DFT results

orthorhombic Ti₃Nb₂B₆ (Cmmm, no. 65)
functional: r²SCAN
ratio of the second-greatest to the greatest of the three principal plasma energies: 0.70
share of sunlight that a flat surface absorbs: 47 %
transmittance of daylight through a film 200 nm thick: 0.00 %
plasmonic quality −ε1/ε2 at 555 nm: 0.00
reflectance at 555 nm: 48 %
contrast of the reflectance between polarisations at 555 nm: 5 points

hexagonal SmNbB₄ (P6/mmm, no. 191)
functional: PBEsol
resistivity at 300 K of a square wire 8 nm wide: 22.9 μΩ cm

orthorhombic CuCrTeO₆ (Pnn2, no. 34)
functional: r²SCAN+U
net magnetic moment: 0.1 μB per atom

monoclinic ScZr₅N₆ (C2/m, no. 12)
functional: phonons alone in r²SCAN, at 300 K
mean free path of electrons at 300 K in r2SCAN: 5.7 nm

Ni4Ge3Si (P21/m)
functional: r²SCAN
width of the hyperbolic range of photon energy: 0.00 eV
chroma C*: 6
lightness L*: 79
redness a*: -1
yellowness b*: 6
least plasma energy over polarisations: 4.53 eV

ScNiGa3 (Pnma)
functional: r²SCAN
volume: 16 Å³ per atom

ZrTa2N (P4/nmm)
functional: r²SCAN+rVV10
formation energy: -1.0 eV per atom

lammerite (Cu3(AsO4)2) (P21/c)
functional: r²SCAN+U
net magnetic moment: 0.0 μB per atom